Simulation summary

Within r2SCAN, substitutional Zn on an Al site near the amorphous Al2O3/amorphous InGa3Zn2O8 interface (0.2 Å into the amorphous Al2O3 from interface 2, at a site bonded to 4 O, Fermi level at the VBM of amorphous InGa3Zn2O8, against hcp Zn and fcc Al) (remark: one site in one model; not checked against measurements) is found to have an E^f (q = +1) of 5.21 eV, an E^f (q = 0) of 5.56 eV and an E^f (q = -1) of 6.20 eV. a Si vacancy near the SiO2 interface on both polar faces of 4H-SiC (model 3) (0.6 Å into the 4H-SiC from interface 1, the Si face, (0001), of 4H-SiC against SiO2, at a site bonded to 3 C + 1 O, Fermi level at the VBM of 4H-SiC, against Si) was studied in HSE06 (remark: one site in one model; not checked against measurements), where its E^f (q = -1) equals 9.58 eV. SiH2Cl adsorbed on Si-terminated NbSi2(10-12) precovered with 6.5 Br per nm² (1.53 nm² cell) was studied in rev-vdW-DF2 (remark: this method missed its lab check on clean surfaces; the surface itself rearranges), where its E_form (ref. SiH4(g), HCl(g), H2(g)) equals -0.83 eV and its weakening of adsorption relative to the clean surface (positive if weaker) equals 0.95 eV. CH3C(CH)(CH3)NH2 adsorbed on the W(110) surface was studied in rev-vdW-DF2 (remark: this method missed its lab check), where its E_form (ref. CH4(g), NH3(g), H2(g)) equals 1.25 eV. atomic N adsorbed on Ru(0001) precovered with 0.6 cymene per nm² (1.59 nm² cell, cymene: p-cymene) was studied in RPBE//rev-vdW-DF2 (remark: the same calculation in rev-vdW-DF2 missed its lab check on clean surfaces), where its formation energy referenced to gas-phase NH3 and H2 equals 0.00 eV. atomic H on Si-terminated PtSi(011) (b < a < c setting) with 15.8 Si per nm² preadsorbed (1.58 nm² surface supercell) was studied in RPBE//rev-vdW-DF2 (remark: the same calculation in rev-vdW-DF2 missed its lab check on clean surfaces; the surface itself rearranges; the layer rearranges into a lower form than its reference; an adsorbed state may be short-lived; the search may have missed a lower arrangement of the layer), where its formation energy with H2(g) as the reference state equals -0.47 eV and its weakening of adsorption relative to the clean surface (positive if weaker) equals 0.12 eV. Within optB88-vdW//rev-vdW-DF2, SiH3SiH2 adsorbed on the CH2CHCH2-precovered (1.7 nm⁻²), Ni/Si-terminated NiSi(111) surface (1.16 nm² surface supercell) (remark: the same calculation in rev-vdW-DF2 missed its lab check on clean surfaces) is found to have a formation energy referenced to gas-phase SiH4 and H2 of -0.93 eV and a weakening of adsorption relative to the clean surface (positive if weaker) of 0.08 eV. CCCHCHCO adsorbed on the Rh(100) surface was studied in rev-vdW-DF2 (remark: this method missed its lab check), where its E_form (ref. CH4(g), H2O(g), H2(g)) equals 4.97 eV. Within HSE06 (relaxed in HSE06), interstitial Cl in amorphous Ga-Zn oxide (Ga:Zn = 1:2) (at a site where it rests at charge -1 as a chloride ion, with Cl bonded to Zn at 2.30 Å, Zn at 2.38 Å, Fermi level at the conduction band minimum, against ½Cl2) (remark: a learned potential made the glass; not checked against measurements; one site in one model; may include the glass's own relaxation; includes a lasting rearrangement of the glass) is found to have a defect formation energy E^f[X^q] for q = -1 of -1.71 eV. Within optB88-vdW//rev-vdW-DF2, CH3N(CH)CH2 on Al-terminated NiAl(100) (remark: the same calculation in rev-vdW-DF2 missed its lab check) is found to have an E_form (ref. CH4(g), NH3(g), H2(g)) of 1.45 eV. Ga_Si near the SiO2/Al0.25Ga0.75N polar-face interfaces (5.8 Å into the amorphous SiO2 from interface 2, the N face, (000-1), of Al0.25Ga0.75N against SiO2, at a site bonded to 4 O, Fermi level at the VBM of Al0.25Ga0.75N, against α-Ga and Si) was studied in HISS (remark: one site in one model; includes a wider rearrangement of the stack; not converged with the cell's size; a hybrid's energy for a metal is a doubtful reference; not checked against measurements), where its E^f (q = +2) equals 3.58 eV. Within r2SCAN, oxygen vacancy (V_O) close to the interface between amorphous Y2O3 and amorphous SiO2 (a-Y2O3, 3.7 Å from interface 1, 3-Y-bonded site, EF at a-Y2O3 VBM, chemical potential from the O2 molecule) (remark: one site in one model; a lower structure may be missing; not checked against measurements) is found to have an E^f (q = +2) of 0.02 eV. substitutional N on an O site near the amorphous SiO2/amorphous InGaZnO4 interface (2.5 Å into the amorphous InGaZnO4 from interface 1, at a site bonded to 1 Ga + 1 In + 1 Zn, Fermi level at the VBM of amorphous InGaZnO4, against N2 molecules and O2 molecules) was studied in HISS (remark: one site in one model; includes a wider rearrangement of the stack; not converged with the cell's size; not checked against measurements), where its E^f (q = +2) equals -0.03 eV and its E^f (q = +1) equals 3.04 eV. Within RPBE//rev-vdW-DF2, SiH3 adsorbed on the F-precovered (16.9 nm⁻²), Si-terminated (112) surface of tetragonal MoSi2 (1.24 nm² surface supercell) (remark: the same calculation in rev-vdW-DF2 missed its lab check on clean surfaces; the surface itself rearranges; the layer rearranges into a higher form than its reference, and a lower one may exist; the layer has a lower arrangement that the search missed; may include a further rebuilding of the surface) is found to have a formation energy referenced to gas-phase SiH4 and H2 of 1.12 eV and a weakening of adsorption relative to the clean surface (positive if weaker) of 1.63 eV. CH2OH on the (110) surface of molybdenum precovered with 8.0 oxygen atoms per nm² (1.12 nm² surface supercell) was studied in optB88-vdW//rev-vdW-DF2 (remark: the same calculation in rev-vdW-DF2 missed its lab check on clean surfaces), where its E_form (ref. CH4(g), H2O(g), H2(g)) equals 0.73 eV and its weakening of adsorption relative to the clean surface (positive if weaker) equals 0.24 eV. O interstitial near the amorphous HfO2/amorphous In2O3 interface (site 6.8 Å deep on the a-In2O3 side of interface 1, coordination 1 In + 2 O for q = +2, 4 In for q = -2, EF at the a-In2O3 VBM, chemical potential from molecular O2) was studied in HSE06 (remark: one site in one model; includes a wider rearrangement of the stack; its depth differs with its charge; not checked against measurements), where its E^f (q = -2) equals 5.18 eV. V_Si near the SiO2/Si(111) interface (site coordinated to 4 Si in the Si layer, 7.8 Å from interface 2, Fermi level at the top of the Si valence band, with respect to elemental Si) was studied in HSE06 (remark: one site in one model; a nearby site is lower; a lower state of another sort isn't counted; not checked against measurements), where its E^f (q = 0) equals 4.10 eV and its E^f (q = -1) equals 4.90 eV. Within RPBE//rev-vdW-DF2, surface-bound Hf(CH2) on (210)-oriented HfSi (silicon termination, axial lengths b < c < a) (remark: the same calculation in rev-vdW-DF2 missed its lab check) is found to have an E_f [reference phases: Hf(s), CH4(g), H2(g)] of 2.02 eV. Within optB88-vdW//rev-vdW-DF2, HCOO(ads) on Ir(211) with an initial acetylacetonate coverage of 1.6 per nm² (1.82 nm² cell, acac: acetylacetonate) (remark: the same calculation in rev-vdW-DF2 missed its lab check on clean surfaces; the layer rearranges into a lower form than its reference; the search may have missed a lower arrangement of the layer) is found to have an E_form (ref. H2O(g), CH4(g), H2(g)) of 0.33 eV. Within rev-vdW-DF2, CCNH adsorbed on the Pt(111) surface (remark: this method missed its lab check) is found to have an E_form (ref. CH4(g), NH3(g), H2(g)) of 3.37 eV. a single absorbed water molecule (intact H₂O or 2 OH) in bulk amorphous Ga-Zn oxide, Ga:Zn = 5:1 (at a site beside a void where it rests at charge 0 as a whole molecule, with O bonded to Ga at 2.14 Å, Fermi level at the conduction band minimum, against water vapour) was studied in HSE06 (remark: a learned potential made the glass; not checked against measurements, and a related check on crystals missed; without dispersion; one site in one model), where its defect formation energy E^f[X^q] for q = 0 equals -0.10 eV. interstitial O near the interface of monoclinic HfO2(001) on amorphous SiO2 (2.2 Å into the monoclinic HfO2 from interface 1, bonded to 2 Hf + 1 O at charge +2, bonded to 2 Hf + 1 Si at charge -2, Fermi level at the VBM of monoclinic HfO2, against O2 molecules) was studied in HISS (remark: one site in one model; not converged with the cell's size; its depth differs with its charge; not checked against measurements), where its E^f (q = +2) equals -2.70 eV. Within HISS, a Si vacancy near the interface of HfO2/SiO2 on Si(110) (2.7 Å into the Si from interface 4, the lower (110) face of Si against SiO2, at a site bonded to 4 Si, Fermi level at the VBM of Si, against Si) (remark: one site in one model; a nearby site is lower; a lower state of another sort isn't counted; not converged with the cell's size; not checked against measurements) is found to have an E^f (q = +2) of 2.94 eV and an E^f (q = +1) of 2.99 eV. Within HSE06, F at an interstitial site in low-density amorphous InGaZnO4, ρ = 4.75 g cm⁻³ (site where it relaxes to a fluoride ion in charge state -1, F coordinated to two Zn atoms at 1.96 and 2.29 Å, EF at the CBM, relative to ½F2) (remark: a learned potential made the glass; not checked against measurements; one site in one model) is found to have a defect formation energy E^f[X^q] for q = -1 of -3.63 eV. O_i close to the Ge(001)–GeO2 boundary (1.2 Å deep on the Ge side of interface 1, 2 Ge bonds for q = 0, 2 Ge bonds for q = -2, EF = E_VBM(Ge), μ from O2 molecules) was studied in r2SCAN (remark: one site in one model; its rebonding leaves an atom further out short of a bond; its depth differs with its charge; not checked against measurements), where its E^f (q = -1) equals -1.15 eV. Within r2SCAN+rVV10//rev-vdW-DF2, atomically adsorbed hydrogen on I-covered Al3Ti(110) (Al-terminated, initial I coverage 8.6 per nm²) (1.4 nm² surface supercell) (remark: the same calculation in rev-vdW-DF2 missed its lab check on clean surfaces; the surface itself rearranges; the layer rearranges into a lower form than its reference; an adsorbed state may be short-lived; the search may have missed a lower arrangement of the layer; may include a further rebuilding of the surface) is found to have a formation energy with H2(g) as the reference state of -0.34 eV and a weakening of adsorption relative to the clean surface (positive if weaker) of -0.16 eV. Within HISS, nitrogen on the oxygen site near the Al2O3/GaN(0001) interface (4.7 Å into the amorphous Al2O3 from interface 1, the Ga face, (0001), of GaN against Al2O3, at a site bonded to 3 Al, Fermi level at the VBM of GaN, against N2 molecules and O2 molecules) (remark: one site in one model; not checked against measurements) is found to have an E^f (q = +1) of 5.11 eV, an E^f (q = 0) of 5.39 eV and an E^f (q = -1) of 6.96 eV. Within HSE06, a-Ga-Zn-O (Ga:Zn = 2:1) containing an O_i defect (at a site where it rests at charge 0 as a peroxide ion, with O bonded to Ga at 1.96 Å, Zn at 2.02 Å, and O bonded to Zn at 1.98 Å, Ga at 1.98 Å, Fermi level at the conduction band minimum, against ½O2) (remark: a learned potential made the glass; not checked against measurements, and a related check on crystals missed; a single hole may be bound too weakly; one site in one model; includes a lasting rearrangement of the glass) is found to have a defect formation energy E^f[X^q] for q = -1 of -0.02 eV. an O vacancy near the interface of amorphous Al2O3 on one-layer WSe2 (2.1 Å inside amorphous Al2O3 from interface 1, site coordinated by 3 Al, Fermi level at the valence band maximum of single-layer WSe2, relative to O2 molecules) was studied in r2SCAN+rVV10 (remark: one site in one model; not converged with the cell's size; a lower structure may be missing; not checked against measurements), where its E^f (q = +2) equals 3.35 eV. Within optB88-vdW//rev-vdW-DF2, atomic H adsorbed on Si-terminated MnP-type RhSi(011) (axes b < a < c) precovered with 20.2 Rh per nm² (1.58 nm² cell) (remark: the same calculation in rev-vdW-DF2 missed its lab check on clean surfaces) is found to have a formation energy with H2(g) as the reference state of -0.48 eV and a weakening of adsorption relative to the clean surface (positive if weaker) of -0.17 eV. interstitial O at the interface between SiO2 and Si0.5Ge0.5(001) strained to the Si lattice (2.4 Å into the amorphous SiO2 from interface 1, bonded to 2 Si at charge 0, bonded to 2 Si at charge -2, Fermi level at the VBM of Si0.5Ge0.5, against O2 molecules) was studied in HISS (remark: one site in one model; the defect moves or rebonds away from this site; not checked against measurements), where its E^f (q = 0) equals 1.24 eV. Within RPBE//rev-vdW-DF2, CH2CCH2O adsorbed on the Co(0001) surface (remark: the same calculation in rev-vdW-DF2 missed its lab check) is found to have an E_form (ref. CH4(g), H2O(g), H2(g)) of 4.86 eV.